formula & symmetry & method & result \\
\hline
SrHgBe$_2$F$_8$ & C2/m & r2SCAN meta-GGA & Be–F nearest-neighbor distance 1.55 Å; Hg–F nearest-neighbor distance 2.21 Å; Sr–F nearest-neighbor distance 2.46 Å \\
Au$_2$Te$_3$Se & P-1 & r2SCAN+rVV10 & Au–Se nearest-neighbor distance 2.59 Å; Te–Se nearest-neighbor distance 2.66 Å; Au–Te nearest-neighbor distance 2.72 Å \\
Mg$_2$Pt$_2$Sn & Immm & r2SCAN meta-GGA & NN Pt–Pt separation 2.62 Å; Pt–Sn nearest-neighbor distance 2.64 Å; Mg–Pt nearest-neighbor distance 2.79 Å \\
K3Nd2SmSe6 & C2/m & r2SCAN+rVV10 & Sm–Se nearest-neighbor distance 2.94 Å; Nd–Se nearest-neighbor distance 2.97 Å; K–Se nearest-neighbor distance 3.28 Å \\
Ca$_3$FeCl$_8$ & C222 & r2SCAN+U+rVV10 & Fe–Cl nearest-neighbor distance 2.46 Å; Ca–Cl nearest-neighbor distance 2.71 Å \\
ThP$_4$O$_{12}$ & P-1 & r2SCAN meta-GGA & P–O nearest-neighbor distance 1.48 Å; Th–O nearest-neighbor distance 2.35 Å \\
Ba2SnGe & Amm2 & r2SCAN meta-GGA & Sn–Ge nearest-neighbor distance 2.82 Å; Ba–Ge nearest-neighbor distance 3.55 Å; Ba–Sn nearest-neighbor distance 3.58 Å \\
Pd$_5$Cu$_2$Al & Pbam & r2SCAN meta-GGA & Pd–Al nearest-neighbor distance 2.49 Å; Pd–Cu nearest-neighbor distance 2.59 Å \\
Mg$_4$HfPd$_{15}$ & P4/mmm & r2SCAN meta-GGA & Mg–Pd nearest-neighbor distance 2.77 Å; NN Pd–Pd separation 2.77 Å; Hf–Pd nearest-neighbor distance 2.79 Å \\
Li$_2$AuIn & F-43m & r2SCAN meta-GGA & Au–In nearest-neighbor distance 2.81 Å; Li–Au nearest-neighbor distance 2.81 Å; NN Li–Li separation 2.81 Å \\
CsMn2SnBr8 & P-3 & r2SCAN+U+rVV10 & Mn–Br nearest-neighbor distance 2.43 Å; Sn–Br nearest-neighbor distance 2.78 Å; Cs–Br nearest-neighbor distance 3.92 Å \\
YScZn$_{10}$ & Pmmm & r2SCAN meta-GGA & NN Zn–Zn separation 2.51 Å; Sc–Zn nearest-neighbor distance 2.93 Å; Y–Zn nearest-neighbor distance 3.04 Å \\
YCu$_2$Cl$_6$ & P-1 & r2SCAN+U+rVV10 & Cu–Cl nearest-neighbor distance 2.22 Å; Y–Cl nearest-neighbor distance 2.57 Å \\
Sc$_6$Cu$_5$Si & Cmmm & r2SCAN meta-GGA & Sc–Cu nearest-neighbor distance 2.78 Å; Sc–Si nearest-neighbor distance 2.82 Å \\
SrNiF$_4$ & Cmcm & r2SCAN+U & Ni–F nearest-neighbor distance 1.95 Å; Sr–F nearest-neighbor distance 2.48 Å \\
BaAuBi & I4$_1$md & r2SCAN+rVV10 & Au–Bi nearest-neighbor distance 2.79 Å; Ba–Au nearest-neighbor distance 3.68 Å \\
N2H4·H2O & P3121 & r2SCAN+rVV10 & O–H nearest-neighbor distance 1.00 Å; N–H nearest-neighbor distance 1.02 Å \\
Ag$_3$AlSe$_3$ & P2$_1$/c & r2SCAN+rVV10 & Al–Se nearest-neighbor distance 2.34 Å; Ag–Se nearest-neighbor distance 2.53 Å \\
K$_3$CaNp$_2$O$_9$ & P3m1 & r2SCAN+U & Np–O nearest-neighbor distance 1.96 Å; Ca–O nearest-neighbor distance 2.29 Å; K–O nearest-neighbor distance 2.97 Å \\
Sr$_2$Ru$_2$P$_2$N & C2/m & r2SCAN meta-GGA & Ru–N nearest-neighbor distance 1.91 Å; Ru–P nearest-neighbor distance 2.33 Å; Sr–N nearest-neighbor distance 2.73 Å \\
CsTlCl4 & P21/c & r2SCAN+rVV10 & Tl–Cl nearest-neighbor distance 2.41 Å; Cs–Cl nearest-neighbor distance 3.51 Å \\
CsK$_4$ReO$_6$ & C2/m & r2SCAN meta-GGA & Re–O nearest-neighbor distance 1.90 Å; K–O nearest-neighbor distance 2.59 Å; Cs–O nearest-neighbor distance 2.84 Å \\
La$_4$IrGe & C2/c & r2SCAN meta-GGA & La–Ir nearest-neighbor distance 2.83 Å; La–Ge nearest-neighbor distance 3.18 Å \\
Ba$_2$Ce$_3$S$_8$ & C2/m & r2SCAN+rVV10 & Ce–S nearest-neighbor distance 2.67 Å; Ba–S nearest-neighbor distance 3.09 Å \\
BaMg$_{12}$Au$_6$ & R-3m & r2SCAN meta-GGA & Mg–Au nearest-neighbor distance 2.70 Å; Ba–Mg nearest-neighbor distance 3.92 Å \\
Rb2U3PuO12 & R-3m & r2SCAN meta-GGA & U–O nearest-neighbor distance 2.01 Å; Pu–O nearest-neighbor distance 2.22 Å; Rb–O nearest-neighbor distance 3.12 Å \\
ordered Rb$_{0.25}$Li$_{0.75}$NO$_3$ & R32 & r2SCAN meta-GGA & N–O nearest-neighbor distance 1.24 Å; Li–O nearest-neighbor distance 2.03 Å; Rb–O nearest-neighbor distance 2.71 Å \\
NaSr2PuO6 & P21/c & r2SCAN+U & Pu–O nearest-neighbor distance 1.99 Å; Na–O nearest-neighbor distance 2.34 Å; Sr–O nearest-neighbor distance 2.49 Å \\
SrPbCdO$_4$ & P2/m & r2SCAN meta-GGA & Pb–O nearest-neighbor distance 2.11 Å; Cd–O nearest-neighbor distance 2.32 Å; Sr–O nearest-neighbor distance 2.45 Å \\
orthorhombic-I ZrO2 & Pbca & r2SCAN meta-GGA & Zr–O nearest-neighbor distance 2.07 Å \\
NaVCl2F4 & C2/m & r2SCAN meta-GGA & V–F nearest-neighbor distance 1.79 Å; Na–F nearest-neighbor distance 2.24 Å; V–Cl nearest-neighbor distance 2.25 Å \\
Ba$_2$CaS$_2$I$_2$ & I4/mmm & r2SCAN+rVV10 & Ca–S nearest-neighbor distance 2.64 Å; Ca–I nearest-neighbor distance 3.21 Å; Ba–S nearest-neighbor distance 3.27 Å \\